First-principles data

Compound; Case; Method; Remark; Result
reaction AlH(Me-amd)* → Al(Me-amd)* + H* on Al-terminated Ni2Al3(10-11); Me-amd: N,N'-dimethylacetamidinate; RPBE//rev-vdW-DF2; -; activation barrier from the adsorbed reactant 1.24 eV
elementary step HCOOH* + * → COOH* + H* on Ir(100); -; r²SCAN+rVV10//rev-vdW-DF2; the same calculation in rev-vdW-DF2 missed its lab check; "activation barrier from the adsorbed reactant 0.36 eV; energy of the transition state relative to the gas-phase reactant -0.69 eV"
the reaction AlBrCl* → AlBr* + Cl* on Al-terminated D023-ZrAl3(110); -; rev-vdW-DF2; this method missed its lab check; activation barrier from the adsorbed reactant 0.29 eV
elementary step PF2* + * → PF* + F* on Mo5Si3(110) with Si termination; -; rev-vdW-DF2; this method missed its lab check; activation barrier from the adsorbed reactant 0.81 eV
H transfer from adsorbed Si3H8 to the surface, leaving adsorbed SiH3SiHSiH3, on Si-terminated C54-TiSi2(111) already bearing 10.3 CH3 per square nanometer; slab area 1.36 × 10⁻¹⁴ cm² per cell; r²SCAN+rVV10//rev-vdW-DF2; "the same calculation in rev-vdW-DF2 missed its lab check on clean surfaces' barriers; the surface itself rearranges; it may split as it lands; the layer has a lower arrangement that the search missed; the layer rearranges into a lower form than its reference; may include a further rebuilding of the surface; the barrier may be too low, as DFT didn't follow the whole path"; activation barrier from the adsorbed reactant 1.68 eV
the reaction Ru(hfac)2(CO)2* → Ru(CF3C(O)CC(CF3)O)(hfac)(CO)2* + H* on Ru(0001) precovered with 5.0 O per nm²; 1.59 nm² cell, hfac: hexafluoroacetylacetonate; rev-vdW-DF2; "this method missed its lab check on clean surfaces' barriers; the barrier may be too high, as the path starts above the reactants' lowest state"; "activation barrier from the adsorbed reactant 1.37 eV; energy of the transition state less that on the clean surface, both relative to the gas 1.27 eV"
cyclo[CCH2CH2CHCHCH2CH2CH]* + * → cyclo[CCH2CH2CHCHCH2CHCH]* + H* over Rh(100); -; r²SCAN+rVV10//rev-vdW-DF2; the same calculation in rev-vdW-DF2 missed its lab check; activation barrier from the adsorbed reactant 0.03 eV
rearrangement of Hf(NH3)F4* into Hf(NH2)(HF)F3* on the Hf/N termination of HfN(100); -; r²SCAN+rVV10//rev-vdW-DF2; the same calculation in rev-vdW-DF2 missed its lab check; activation barrier from the adsorbed reactant 1.60 eV
surface step Rh(CH2CHCH2)(CH2CHCH)(ads) → Rh(CH2CHCH2)(ads) + CH2CHCH(ads) on Al/Rh-terminated RhAl(110) with a preadsorbed I coverage of 3.0 nm⁻²; slab area 1.01 × 10⁻¹⁴ cm² per cell; r²SCAN+rVV10//rev-vdW-DF2; "the same calculation in rev-vdW-DF2 missed its lab check on clean surfaces' barriers; the barrier may be too high, as the path starts above the reactants' lowest state; the saddle has no imaginary mode on a rigid slab; the barrier may be too low, as DFT didn't follow the whole path"; "activation barrier from the adsorbed reactant 1.60 eV; reverse activation barrier from the separately adsorbed products 1.46 eV"
SiH2I2* dissociation to SiHI2* and H* on Mo/Si-terminated t-MoSi2(110); -; r²SCAN+rVV10//rev-vdW-DF2; "the same calculation in rev-vdW-DF2 missed its lab check; it probably has a faster way to split"; "activation barrier from the adsorbed reactant 0.60 eV; energy of the transition state relative to the gas-phase reactant -2.16 eV"
elementary step SiH3N(CH3)2* → SiH2N(CH3)2* + H* on the Si termination of tetragonal WSi2(112) at 18.5 nm⁻² W precoverage; slab area 1.24 × 10⁻¹⁴ cm² per cell; r²SCAN+rVV10//rev-vdW-DF2; "the same calculation in rev-vdW-DF2 missed its lab check on clean surfaces' barriers; a pose with a barely broken bond is lower; an adsorbed state may be short-lived; it may split as it lands; the saddle has no imaginary mode on a rigid slab; the layer is metastable"; activation barrier from the adsorbed reactant 0.18 eV
elementary step CH3CH* → CH3C* + H* on the Al/Cu-terminated θ-CuAl2(101) surface; -; RPBE//rev-vdW-DF2; -; activation barrier from the adsorbed reactant 1.22 eV
SiH2Cl2* dissociation to SiH2Cl* + Cl* on the (111) face of Si-terminated NiSi2 carrying 5.2 CH2CHCH2 per nm²; slab area 1.15 × 10⁻¹⁴ cm² per cell; RPBE//rev-vdW-DF2; "the surface itself rearranges; the layer has a lower arrangement that the search missed; the layer rearranges into a higher form than its reference, and a lower one may exist; the search may have missed a lower arrangement of the layer; the barrier may be too low, as DFT didn't follow the whole path; the reactant is unbound in this method, so this means little"; activation barrier from the adsorbed reactant 2.12 eV
the reaction NH3* → NH2* + H* on Mo(110) precovered with 2.3 (EtCp) per nm²; 1.75 nm² cell; optB88-vdW//rev-vdW-DF2; the same calculation in rev-vdW-DF2 missed its lab check on clean surfaces' barriers; "activation barrier from the adsorbed reactant 0.66 eV; reverse activation barrier from the separately adsorbed products 1.73 eV"
surface reaction CH3C(O)CHCCH2* → CH3CCHCCH2* + O* over η2-CuAl(001) (Al/Cu termination, b < c < a setting); -; rev-vdW-DF2; "this method missed its lab check; the surface itself rearranges"; "activation barrier from the adsorbed reactant 0.88 eV; energy of the transition state relative to the gas-phase reactant -2.40 eV"
elementary step SiCl2N(C(CH3)(NCH3))(CH3)* → SiCl2* + Me-amd* on CoSi2(110) with mixed Co/Si termination; Me-amd: N,N'-dimethylacetamidinate; RPBE//rev-vdW-DF2; the top lies below the separated reactants or products; activation barrier from the adsorbed reactant -0.05 eV
the reaction CH3C(CH2)NCHCHNC(CH3)CH3* → CH3C(CH3)NCHCHN* + CH3CCH2* on Al-terminated NiAl(100); -; optB88-vdW//rev-vdW-DF2; "the same calculation in rev-vdW-DF2 missed its lab check; the barrier may be too low, as DFT didn't follow the whole path"; activation barrier from the adsorbed reactant 0.74 eV
COOH* dissociation to CO2* + H* on the RuAl(110) surface exposing both Al and Ru; -; optB88-vdW//rev-vdW-DF2; the same calculation in rev-vdW-DF2 missed its lab check; activation barrier from the adsorbed reactant 0.99 eV
surface reaction cyclo[CH2CH2CH2CH2CH2](ads) → cyclo[CH2CH2CH2CH2CH](ads) + H(ads) on Ti5Si3(0001) with mixed Si/Ti termination; -; r²SCAN+rVV10//rev-vdW-DF2; "the same calculation in rev-vdW-DF2 missed its lab check; run without spin, with rev-vdW-DF2's change with spin added; the program warned about an electronic state"; "activation barrier from the adsorbed reactant 0.28 eV; energy of the transition state relative to the gas-phase reactant -0.45 eV"